Simulation summary

formula; space group; case; functional; remark; result; experiment
xenotime-type lutetium(III) phosphate; -; gap: HSE06, wavelength: 589, thickness: 500; an independent-particle absorption spectrum (r²SCAN, shifted to HSE06's gap); -; "calculated absorption onset offset E_onset − E_g 0.44 eV; spread in the absorption edge across light polarizations 0.10 eV; absorption coefficient at 589 nm 0.00 per μm; photovoltaic efficiency limit for an absorber thickness of 500 nm 0.0 %; optical constant n at 589 nm 1.78; birefringence at 589 nm 0.068"; refractive index 1.675 (at 589 nm, in the basal plane)
Lu3In; P63/mmc; -; DFT-r2SCAN; the magnetic order is undecided; "max. atomic moment 0.15 Bohr magnetons; μ_0M_s 0.00 T; absolute spin polarisation at the Fermi level 0.0 %; magnetic energy difference ΔE = E_other − E_FM (lowest-energy other order) -2 meV per magnetic atom"; -
K5CdP; P-6m2; -; DFT-PBEsol; -; intrinsic resistivity at 300 K 15 μΩ cm; -
FeSbSe; P21/c; -; DFT-HSE06; -; calculated minimum direct band gap 1.43 eV; -
LuCd2InS4; P-3m1; -; DFT-HSE06; -; heat of formation -1.1 eV/atom; -
caustic soda; R3m; -; PBE0; -; calculated band gap 5.6 eV; -
MoPo2Te2; P-6m2; -; r²SCAN+rVV10; -; volume per atom 30 Å3/atom; -
zirconium chloride; Imma; -; r²SCAN+D4; -; "lowest optical phonon frequency 36 cm-1; maximum zone-center phonon frequency with LO-TO splitting 432 cm-1; summed width of the hyperbolic frequency windows 247 cm-1; lowest IR-active phonon frequency 67 cm-1"; -
rock-salt scandium monosulphide; -; -; DFT-r2SCAN; -; total magnetic moment per atom 0.0 Bohr magnetons per atom; -
CsCuS; Cmcm; element: Cu; PET-OMAD, harmonic (on a structure that the potential relaxed and DFT didn't); -; "lowest Γ-point optical phonon frequency from a machine-learned potential (negative if imaginary) 34 cm-1; highest Γ-point phonon frequency without LO-TO splitting (machine-learning potential) 426 cm-1; MLIP-predicted frequency of the softest cell-doubling mode (negative for an unstable mode) 19 cm-1; wavenumber of the largest imaginary mode from a machine-learned force field (written as negative, 0 if absent) 0 cm-1; highest phonon frequency from a machine-learned interatomic potential 434 cm-1; first moment of the normalised phonon DOS from a machine-learned potential 135 cm-1"; -
Be(CN)2; P-43m; -; DFT-HSE06; -; calculated band gap 7.8 eV; -
Cu2ZrSeS2; Pmma; -; r²SCAN, averaged at 300 K; -; direction-averaged hole mass 0.46 mₑ; -
Li2MgPb3; P-3m1; -; r²SCAN with the coupling to phonons; -; γ (r2SCAN) 8.88 mJ/(mol K²); -
LuCuCd2Se4; R3m; -; r²SCAN+rVV10; -; volume per atom 25 Å3/atom; -
La2MgNi2; P4/mbm; -; DFT-r2SCAN; -; phonon-limited resistivity at 300 K along the most conductive direction (r2SCAN) 58.12 μΩ cm; -
rubidium bichromate; C2/c; -; r²SCAN+rVV10; -; heat of formation -2.1 eV/atom; -
CaZn; Cmcm; -; r²SCAN+rVV10; -; "maximum plasma frequency over all directions 6.17 eV; plasma frequency anisotropy (ω_p,max − ω_p,min) 2.43 eV"; -
SrTa2S4; Imm2; temperature: 300; DFT-PBEsol; -; "phonon thermal conductivity κ_ph in the best heat-conducting direction at 300 K (Boltzmann transport, PBEsol functional) 11.46 W/(m K); lowest directional lattice thermal conductivity at 300 K (PBEsol) 3.59 W/(m K); PBEsol lattice thermal conductivity anisotropy κ_max/κ_min at 300 K 3.2; average lattice thermal conductivity of the isotopically pure crystal at 300 K (BTE, PBEsol) 8.30 W/(m K); average fractional linewidth Γ/ω at T = 300 K from the phonon BTE with PBEsol force constants 0.6 %; phonon mean free path at 50% cumulative lattice thermal conductivity at 300 K (BTE, PBEsol) 41.5 nm"; -
KCu2Se2; I4/mmm; -; DFT-PBEsol; -; intrinsic resistivity at 300 K 50 μΩ cm; -
Rb2Cu2TiSe4; C222; -; r²SCAN+rVV10; -; "position of the strongest Raman peak 227 cm-1; Raman scattering efficiency of the strongest peak above 50 cm⁻¹ 1334.6 10⁻⁹ per cm and steradian; differential Raman cross-section per unit volume summed over all non-LO lines above 50 cm⁻¹ 2905.1 10⁻⁹ per cm and steradian; area fraction of the most intense Raman band among all bands above 50 cm⁻¹ (excluding longitudinal modes) 46 %; highest Γ-point phonon frequency without LO–TO splitting 349 cm-1"; -
Zn2GaSbN4; I-4; -; DFT-PBEsol; -; total magnetic moment per atom 0.0 Bohr magnetons per atom; -
Li2ZrBr6; P-31m; -; rev-vdW-DF2; -; total magnetic moment per atom 0.0 Bohr magnetons per atom; -
2H-LiTaS2; P63/mmc; -; r²SCAN, of the electrons alone; -; refractive index 3.299; -
Nb3GaB4; P-6m2; -; PBEsol with the coupling to phonons; -; Sommerfeld constant γ 8.69 mJ/(mol K²); -